Simulation summary

[r2SCAN+rVV10] C10H8N2S2 in C2221: field gradient Vzz (N) = -9.52 ×10²¹ V/m², field gradient's asymmetry (N) = 0.28, quadrupole coupling size (N) = 4.70 MHz, highest NQR line (N) = 3.86 MHz, field gradient Vzz (S) = -25.4 ×10²¹ V/m², field gradient's asymmetry (S) = 0.79
[r2SCAN meta-GGA] cubic In₃Zr in Pm3̄m: field gradient Vzz (Zr) = 0.00 ×10²¹ V/m², field gradient Vzz (In) = 11.8 ×10²¹ V/m², field gradient's asymmetry (In) = 0.00, quadrupole coupling size (In) = 220 MHz, highest NQR line (In) = 36.7 MHz
[r2SCAN meta-GGA] Zn6Ga8Sn in R-3: field gradient Vzz (Zn) = -2.65 ×10²¹ V/m², field gradient's asymmetry (Zn) = 0.26, quadrupole coupling size (Zn) = 7.82 MHz, highest NQR line (Zn) = 2.32 MHz, field gradient Vzz (Sn) = -5.29 ×10²¹ V/m², field gradient's asymmetry (Sn) = 0.00
[r2SCAN meta-GGA] monoclinic Re₂RbCs₃O₈ in C2/m: field gradient Vzz (Rb) = -5.26 ×10²¹ V/m², field gradient's asymmetry (Rb) = 0.43, quadrupole coupling size (Rb) = 17.0 MHz, highest NQR line (Rb) = 8.74 MHz, field gradient Vzz (Re) = -7.92 ×10²¹ V/m², field gradient's asymmetry (Re) = 0.77